HSE06 run on zinc-blende GaAs (F-43m), Ga on As's site next to N on As's site, charge 0, spin 1, about Cs symmetry, nucleus: Ga with 3 As at 2.44 to 2.45 Å and 1 Ga at 2.59 Å, 2.59 Å from the atom with the most spin, mean of 2 alike (remark: the ground state is unsure; the isotropic part lacks core polarization) finished: ⁶⁹Ga A-tensor eigenvalue of least magnitude = 133 MHz, ⁶⁹Ga A-tensor eigenvalue of intermediate magnitude = 134 MHz, ⁶⁹Ga principal hyperfine coupling constant (largest in magnitude) = 242 MHz
HSE06 run on gallium nitride, Cd–Mn defect pair (Cd_Ga–Mn_Ga), charge +1, spin 1, about Cs symmetry, nucleus: Ga with 4 N at 1.93 to 2.04 Å, 3.18 Å from the atom with the most spin (remark: the isotropic part lacks core polarization) finished: ⁶⁹Ga A-tensor eigenvalue of least magnitude = 23.2 MHz, ⁶⁹Ga A-tensor eigenvalue of intermediate magnitude = 23.4 MHz, ⁶⁹Ga principal hyperfine coupling constant (largest in magnitude) = 27.6 MHz
HSE06 run on β-gallium(III) oxide (C2/m, no. 12), S-for-O substitution (S_O), charge +1, spin 1/2, on the O site with 3 Ga at a mean 1.91 Å, about C1 symmetry, nucleus: Ga with 4 O at 1.82 to 1.87 Å, 2.98 Å from the atom with the most spin (remark: this charge is never the stable one; the isotropic part lacks core polarization) finished: ⁶⁹Ga A-tensor eigenvalue of least magnitude = -33.0 MHz, ⁶⁹Ga A-tensor eigenvalue of intermediate magnitude = -33.7 MHz, ⁶⁹Ga principal hyperfine coupling constant (largest in magnitude) = -36.0 MHz